DFT results

With r2SCAN+rVV10, we obtain for a substrate-free HfO₂ film with a thickness of 6 cation layers, cut parallel to the (001) plane of the polar Pca21 crystal (polar axis c, with 1 × (NH2⁻ added on the positive face and H⁺ added on the negative face) per 26 Å² cell) (remark: not checked against measurements) a surface excess stress parallel to the cell edge of length 5.01 Å (positive values indicate tension) of 1.68 N/m, a transverse surface stress (90° to the 5.01 Å cell axis, tensile > 0) of -0.92 N/m and an absolute in-plane shear surface stress parallel to the 5.01 Å cell edge of 2.54 N/m.